[r2SCAN on r2SCAN+rVV10 geometries] non-passivated (11-20) surface of 4H-SiC, intact adsorbed acetylacetone (enol), coverage 0.93 per nm² (remark: at best metastable, as a reacted form is lower): adsorption-induced vacuum level shift ΔE_vac (relative to the surface without adsorbate) = -0.35 eV
[ωB97X-D3(BJ)] vapor-phase oxidative addition (OA) step W(CO)5 + PH3 → WH(PH2)(CO)5 (remark: a species has a lower, rearranged form): Hirshfeld (stockholder) charge of tungsten in the product = 0.04 e
[r2SCAN+rVV10//rev-vdW-DF2] reaction H2O2* → 2 OH* on Rh(111) precovered with 1.9 (MeCp) per nm², 1.57 nm² cell (remark: the same calculation in rev-vdW-DF2 missed its lab check on clean surfaces' barriers; any barrier to entering the layer is left out; the slab's lower magnetic state isn't used): apparent activation energy relative to the gas-phase reactant = -0.73 eV
[hybrid DFT (HSE06)] interstitial H near the interface of GeO2 on Ge(110), 0.9 Å into the amorphous GeO2 from interface 2, bonded to 1 O at charge +1, bonded to 1 O at charge -1 (remark: one site in one model; a metastable level; includes a wider rearrangement of the stack; the H stays a proton, with its electrons on the stack's own atoms; this method missed its lab check): mass-weighted displacement ΔQ between charge states 0 and -1 = 13.8 amu^½ Å
[binary-encounter-Bethe (BEB) theory on G0W0 levels//ωB97X-D3(BJ)] gaseous WO2(OiPr)2, name: diisopropoxodioxotungsten (remark: not checked against measurements): electron-impact total ionization cross section (TICS) at 100 eV = 27.6 Å², electron-impact total ionization cross section (TICS) at 200 eV = 22.7 Å², electron-impact total ionization cross section (TICS) at 500 eV = 13.7 Å², electron-impact total ionization cross section (TICS) at 1000 eV = 8.37 Å²
[rev-vdW-DF2] the reaction SiHCl3* → SiCl3* + H* on Ni-terminated δ-Ni2Si(100) (axes b < a < c) precovered with 22.9 Ni per nm², 1.05 nm² cell (remark: this method missed its lab check on clean surfaces' barriers; an adsorbed state may be short-lived; it may split as it lands; the saddle is mainly another motion than the bond's breaking): transition-state energy relative to the adsorbed reactant = 0.02 eV
[RPBE//rev-vdW-DF2] SiHCl3(ads) → SiHCl2(ads) + Cl(ads) on Me-amd-precovered (1.9 nm⁻²) Ni/Si-terminated NiSi(111), 1.54 nm² cell, Me-amd: N,N'-dimethylacetamidinate (remark: the layer rearranges into a higher form than its reference, and a lower one may exist; the search may have missed a lower arrangement of the layer; the path may rise further; only an estimate, as no saddle converged; the reactant is unbound in this method, so this means little): transition-state energy relative to the adsorbed reactant = 0.96 eV
[LAK on r2SCAN geometries] Ga2O3 with an amorphous structure, Ga atom (bonded to 5 O; 3.50 Å from the defect) at interstitial H (charge -1; as H on metal; nearest metals Ga at 1.6 Å, Ga at 2.8 Å, Ga at 2.9 Å, Ga at 3.0 Å and Ga at 3.2 Å) (remark: such values missed their lab check; a learned potential made the glass; usually not the lowest form at this charge): ⁷¹Ga C_Q = 12.6 MHz
[r2SCAN on r2SCAN+rVV10 geometries] amorphous Si2N2O with surface densities of 1.7 NH2, 3.4 OH and 3.4 NH per nm², N atom (bonded to 2 C and Hf; accepting an H bond from N; one of 4 alike) of intact adsorbed Hf(NMe2)4, coverage 0.85 per nm² (remark: one small patch, and a learned potential made the glass; the surface is metastable, as it has a lower form): Bader effective charge of nitrogen in the ground state = -1.29 e, atoms-in-molecules (AIM) charge on N with the core vacancy present and its charge counted = -1.21 e, adsorbate's uptake of Bader electrons in response to core ionisation (overstates the charge transfer) = 0.11, initial-state N 1s CLS range over like atoms (max − min) = 0.46 eV
[DFT (r2SCAN)] amorphous mixed oxide of indium, gallium and zinc in the atomic proportions 2:3:1, O atom (bonded to 2 In, 1 Ga and 1 Zn; 3.04 Å from the defect) at an O vacancy (charge 0; the missing O was bonded to 1 In and 2 Ga; nearest metals Ga at 1.7 Å, Ga at 1.8 Å, In at 2.6 Å, In at 3.2 Å and Zn at 3.5 Å) (remark: such values missed their lab check; a learned potential made the glass): nuclear quadrupole coupling constant C_Q of ¹⁷O = 3.85 MHz, quadrupolar asymmetry = 0.70
[r2SCAN+rVV10//rev-vdW-DF2] reaction MoH2(EtCp)2* → MoH2(cyclo[C(CH2CH2)CHCHCHCH])(EtCp)* + H* on Mo(110) precovered with 9.1 H per nm², 1.75 nm² cell (remark: the same calculation in rev-vdW-DF2 missed its lab check on clean surfaces' barriers; an adsorbate's ring lies on the surface, and has nearly left its metal): transition-state energy relative to the adsorbed reactant = 0.95 eV
[r2SCAN+rVV10//rev-vdW-DF2] the reaction SiH4* → SiH3* + H* on Si-terminated tetragonal MoSi2(112) precovered with 6.5 I per nm², 1.24 nm² cell (remark: the same calculation in rev-vdW-DF2 missed its lab check on clean surfaces' barriers; the surface itself rearranges; the layer has a lower arrangement that the search missed): transition-state energy relative to the adsorbed reactant = 1.18 eV
[r2SCAN with half a core hole] amorphous Ga-Zn oxide (Ga:Zn = 5:1), O atom (neighbours Ga at 1.88 Å (which has 4 O), Ga at 1.90 Å (5 O), Ga at 1.91 Å (4 O); 2.16 Å from the defect) at an O vacancy (charge +2; the missing O was bonded to 2 Ga and 1 Zn; nearest metals Ga at 2.1 Å, Ga at 2.5 Å, Zn at 2.6 Å, Ga at 2.9 Å and Ga at 3.3 Å) (remark: such values missed their lab check; a learned potential made the glass; includes a lasting rearrangement of the glass): oxygen K-edge absorption threshold shift ΔE relative to the same atom in the absence of the defect = 0.72 eV, ΔE_centroid (O K-edge XAS, relative to the same atom without the defect) = -0.37 eV
[PBEsol on r2SCAN geometries] ZnGaInO4, O recoil, layered, Ga/Zn-ordered structure, axes b < a < c, bonded to 2 Ga and 2 Zn, 182-atom cell at 0 K, kicked about 3° off [-100], 58° from pointing at a bonded neighbour, on a line that passes 0.5 Å from the Ga atom 3.9 Å ahead, one trajectory after a recoil of 24.8 eV (remark: not checked against measurements; may be off, as a trajectory didn't conserve energy well): max. PE over trajectory frames (perfect lattice taken as zero) = 17.48 eV
[rev-vdW-DF2] reaction Rh(CH2CHCH2)(CO)2* → Rh(CH2CHCH)(CO)2* + H* on Al/Rh-terminated RhAl(110) precovered with 7.9 H per nm², 1.01 nm² cell (remark: this method missed its lab check on clean surfaces' barriers): transition-state energy relative to the adsorbed reactant = 1.76 eV, apparent activation energy relative to the gas-phase reactant = -0.47 eV, transition-state energy relative to that on the clean surface, both referenced to the gas phase = 1.40 eV
[r2SCAN with a full core hole] amorphous mixed oxide of indium, gallium and zinc in the atomic proportions 2:1:3, O atom (neighbours In at 2.15 Å (which has 6 O), In at 2.18 Å (6 O), In at 2.22 Å (6 O), In at 2.28 Å (5 O)), defect-free, quenched sample 3, 1 eV broadening, energy scale calibrated to ZnO's measured peak (remark: such values missed their lab check; a learned potential made the glass): oxygen K-edge photoabsorption onset (defined by σ reaching 0.25 Mb) = 531.66 eV, centre of gravity of the oxygen K-edge X-ray absorption spectrum over 528–548 eV = 538.38 eV, O K-edge XAS peak position (1st of 5 peaks) = 533.1 eV, photon energy of O K-edge absorption peak 2 of 5 = 535.3 eV, O K-edge XAS peak energy E_peak (3rd of 5) = 538.0 eV, position of the 4th of 5 absorption peaks at the O K edge = 540.1 eV
[RPBE] 2H-WS2, (H_i–Nb_W) defect complex, 2H polytype, at the measured lattice, charge 0, C2v symmetry: mean H–W distance (defect H to 2 W neighbours) = 1.839 Å
[PBE0-D3(BJ)//ωB97X-D3(BJ)] the gas-phase oxidative addition RhCl(CO)2 + SiHCl3 → RhH(SiCl3)Cl(CO)2 (remark: the same calculation in ωB97M-V missed its lab check on transition metals' reaction enthalpies): enthalpy change of the reaction at 298 K = -90.2 kJ/mol
[r2SCAN molecular dynamics] rearranged form of amorphous Si3N4 with F and NH, one impact of a neutral 25 eV Br atom, incident along the normal, aimed at a point 0.1 Å from the highest Si atom, on a line that passes 0.69 Å from F 0.6 Å above the top and 0.10 Å from Si 0.8 Å below the top, slab at 0 K, depths below the host's highest atom, negative above it (remark: one trajectory, not a mean; a learned potential made the glass): E_kin,slab(t = 1.2 fs) = 0.00 eV, E_kin,slab(t = 9.3 fs) = 0.00 eV, E_kin,slab(t = 17.4 fs) = 0.01 eV, E_kin,slab(t = 25.5 fs) = 0.83 eV, E_kin,slab(t = 29.2 fs) = 2.93 eV, E_kin,slab(t = 35.3 fs) = 8.24 eV
[hybrid DFT (HSE06)] ZnO, (Si_Zn–Ag_Zn) defect complex, in its lowest form at each charge (remark: not checked against measurements): minimum principal component of the elastic dipole tensor, charge state +2, Fermi level at the valence band maximum (positive for expansion) = 1.6 eV, second-largest principal value of the elastic dipole tensor Pij at q = +2 with the Fermi level at the valence band edge (positive sign for expansion) = 7.3 eV, maximum eigenvalue of the elastic dipole tensor Pij for q = +2 and EF = E_VBM (positive = expansive) = 10.7 eV
[HSE06 on r2SCAN geometries] amorphous InZnO_x (In/Zn = 5/1), In atom (bonded to 4 O; 3.95 Å from the defect) at interstitial H (charge -1; as H on metal; nearest metals In at 1.8 Å, In at 2.3 Å, In at 2.4 Å, In at 3.6 Å and In at 3.7 Å) (remark: such values missed their lab check, which had only other elements; a learned potential made the glass; usually not the lowest form at this charge; includes a lasting rearrangement of the glass): C_Q(¹¹⁵In) = 251 MHz
[hybrid DFT (HSE06)] interstitial O atom in the vicinity of the a-La2O3/a-SiO2 interface, 5.3 Å into the amorphous La2O3 from interface 1, bonded to 3 La + 1 O at charge +2, bonded to 4 La at charge -2 (remark: one site in one model; this method missed its lab check): one third of the trace of the 17O hyperfine tensor A, atom with the most spin, charge state -1 = -56.7 MHz
[transition-state theory on r2SCAN+rVV10] LiF surface with (100) orientation, ligand transfer F* + BCl3 → Cl* + BFCl2, which hands Cl to a top Li atom (originally bonded to 5 F), 1.18 nm² cell (remark: this method missed its lab check on barriers; a lower path may exist; the saddle may be that of another motion): lg(r/s⁻¹) per free surface site at 150 °C, starting from the gas at a pressure of 1 Torr = 3.5, lg(r/s⁻¹) per free surface site at 250 °C, starting from the gas at a pressure of 1 Torr = 3.0, lg(r/s⁻¹) per free surface site at 350 °C, starting from the gas at a pressure of 1 Torr = 2.8, log10 of the rate coefficient in s⁻¹ for crossing the activation barrier from the adsorbed state, 150 °C = 6.0, log10 of the rate coefficient in s⁻¹ for crossing the activation barrier from the adsorbed state, 250 °C = 7.3, log10 of the rate coefficient in s⁻¹ for crossing the activation barrier from the adsorbed state, 350 °C = 8.1
[PBEsol on rescaled r2SCAN geometries] Al3Os2 (space group I4/mmm), freestanding 1.1-nm-thick (110)-oriented thin film, 5 atomic layers: density of states at the Fermi level = 0.763 states/(eV atom)
[ωB97X-D3(BJ)] transition state of the gas-phase reaction HfCp2Cl2 + cyclo[CH2SiH2CH2SiH2] → Hf(CH2SiH2CH2SiH2Cl)Cp2Cl, singlet path; second reactant: a molecular model of a carbosilane ring of two Si; surface modeled: a low-k organosilicate (remark: another of the model's groups binds in the highest saddle, which may lie too low): breaking Hf–Cl bond length = 4.09 Å, Mayer bond order (MBO) of the Hf–Cl bond being broken = 0.09, breaking Si–C bond length = 1.99 Å, Mayer bond order (MBO) of the Si–C bond being broken = 0.84, d(Hf–C) of the forming bond = 3.26 Å, Mayer bond order of the forming Hf-C bond = 0.15
[DD-r2SCAN] MgO (space group Fm-3m), B on Mg's site next to Ti on Mg's site, in its lowest form at each charge (remark: the supercell may bias an open shell's anisotropy; not checked against measurements): minimum dE_f/dε over defect orientations for biaxial tensile strain in the (001) plane, q = +1, EF at the VBM = -110 meV/%, maximum dE_f/dε over defect orientations for biaxial tensile strain in the (001) plane, q = +1, EF at the VBM = -100 meV/%, strain derivative of the defect formation energy for uniaxial stress along [110] (tensile strain positive), charge state +1, EF at the VBM, minimum over defect orientations = -79 meV/%, upper limit over orientations of the formation energy vs. tensile strain slope, uniaxial stress along [110], charge +1, Fermi energy at the valence band edge = -15 meV/%
[DFT (r2SCAN)] cubic Y2O3 (space group Ia-3), Al on Y's site next to interstitial H, charge +1, on the Y site with 6 O at 2.25 to 2.33 Å (remark: such values missed their lab check): O 1s initial-state CLS (binding-energy scale, perfect-crystal reference) of one atom at a distance of 1.4 Å from the defect centre = 0.81 eV, O 1s initial-state CLS (binding-energy scale, perfect-crystal reference) of one atom at a distance of 1.8 Å from the defect centre = 1.44 eV, O 1s initial-state CLS (binding-energy scale, perfect-crystal reference) of one atom at a distance of 2.2 Å from the defect centre = 0.48 eV, O 1s initial-state CLS (binding-energy scale, perfect-crystal reference) of one atom at a distance of 2.3 Å from the defect centre = 0.46 eV, O 1s initial-state CLS (binding-energy scale, perfect-crystal reference) of one atom at a distance of 2.8 Å from the defect centre = 0.59 eV, O 1s initial-state CLS (binding-energy scale, perfect-crystal reference) of one atom at a distance of 3.1 Å from the defect centre = -0.28 eV
[r2SCAN+rVV10] (10-10) slab in vacuum with 6 cation layers cleaved from bulk wurtzite ZnO (space group P6_3mc), 2×1 cell, bare, doped with 1 Be for Zn per 34 Å² cell, dopants in the middle layers (remark: not checked against measurements): average bond-vector distortion on doping, cation layer 1 from the surface, two-face average = 0.04 Å, average bond-vector distortion on doping, cation layer 2 from the surface, two-face average = 0.06 Å, average bond-vector distortion on doping, cation layer 3 from the surface, two-face average = 0.13 Å
[DD-r2SCAN] α-quartz GeO2, (Y_Ge–F_O) defect complex, in its lowest form at each charge (remark: not checked against measurements): Ω_rel for q = -2 with EF at the valence-band maximum = 23.7 Å³, V_rel (q = -2, EF = CBM) = 8.6 Å³, dE_f/dε_∥ ((001) biaxial strain, tension positive, charge state -2, EF = E_VBM) = -99 meV/%, strain derivative of the defect formation energy for uniaxial stress along [100] (tensile strain positive), charge state -2, EF at the VBM, minimum over defect orientations = -69 meV/%, upper limit over orientations of the formation energy vs. tensile strain slope, uniaxial stress along [100], charge -2, Fermi energy at the valence band edge = 5 meV/%
[PBEsol with a finer k-mesh on r2SCAN+rVV10 geometries] short-circuited W(110)/Pca2_1-HfO2(001)/W(110) heterostructure, 8 cation planes thick, bcc W strained to fit the film, abrupt single-domain model, polarization counted from cubic fluorite, with 1 O added for each outermost cation at its top interface, polarized away from the top interface (remark: not checked against measurements; includes any change in the interface's reconstruction): energy relative to the stoichiometric interface (O2 reference at 0 K, uncorrected) = -3.89 eV per O added
[PBEsol on HSE06 geometries] GaP, (Si_Ga–O_P) defect complex, charge +1, spin 1/2, about Cs symmetry, nucleus: Ga with 3 P at 2.33 to 2.36 Å, with the most spin, mean of 2 alike (remark: this charge is never the stable one; the isotropic part lacks core polarization): gallium-69 contact hyperfine constant = 481 MHz, axial hyperfine coupling constant b of ⁶⁹Ga (with A∥ = a + 2b) = 47.5 MHz
[DFT (PBEsol)] ZnS(110) (B3 structure) with a partially dissociated H2S layer (1:1 with surface Zn, one-third present as SH + H), band of the scissor of SH2 bonded to Zn (3 modes per cell) at the reacting site before the step S-H* + HfCl4 → S-HfCl3* + HCl, 1.2 nm² cell: intensity-weighted band center in the harmonic approximation = 1097 cm^-1